DFT results

## Na3BrI2 (P-3m1)
DFT (PBE) results
formation energy from the elements: -1.5 eV/atom

## Cs3BrI2 (I4/mmm)
DFT (PBEsol) results
formation energy from the elements: -1.8 eV/atom